Calculated properties

Compound & Symmetry & Theory & Shear modulus of elasticity [GPa] & Young's modulus E [GPa] \\
\hline
NaInSn3Se2S6 & P-3m1 & r2SCAN+rVV10 & 20 & 50 \\
Sr2Hf3N5 & P21/m & r2SCAN & 121 & 287 \\
Sr2AuO2Cl & R-3m, no. 166 & r2SCAN & 18 & 49 \\
Nb12Si11B & Amm2, no. 38 & PBEsol & 105 & 268 \\